Simulation summary

r2SCAN+rVV10 run on Li3Ir2In3 (space group R3m) finished: theoretical density = 9.62 g/cc, energy relative to competing phases = -3 meV/atom, atomisation energy per atom = 3.84 eV per atom, N(EF) = 0.35 per eV per atom